{"formula": "tetragonal ordered GaP0.5As0.5", "sg": "P-4m2", "xc": "GFN1-xTB (tight binding)", "frequency of the lowest Γ-point optical mode (negative values denote imaginary frequencies) [1/cm]": 59.28}
{"formula": "tetragonal NiCo6Ag", "sg": "P4/mmm", "xc": "DFT-LDA", "frequency of the lowest Γ-point optical mode (negative values denote imaginary frequencies) [1/cm]": 114.4}